First-principles data

Task: estimate the HSE06 result for the (001) surface plane of In2Al [C2/c] (8.9-Å-thick slab) (remark: doubtful).
Answer: N(E) within ~0.2 eV of EF 0.358 states/eV per atom